r2SCAN meta-GGA predicts that tellurium on the antimony site (Te_{Sb}) (site 2 of 3) in Ga3In4Sb7 (#146) (on 1 of 14 sublattice sites) has a lattice constant a of 11.94 Å, a lattice constant c of 11.16 Å, a mean distance from the doped site to its 4 nearest neighbours of 2.873 Å and a change in volume per atom of 1.793 %.
HISS gives bromine on the oxygen site (Br_{O}) (6-fold site) in Cu2SrO3 (#65) (on 1 of 18 sublattice sites) a density of states within about 0.4 eV of the Fermi level of 0.242 states/eV per atom.